Calculated properties

* SrYIr4C4 (F222, No. 22): PET-MAD-S 1.6 (machine-learned potential) lowest zone-centre optic mode frequency (negative when imaginary) -89.49 1/cm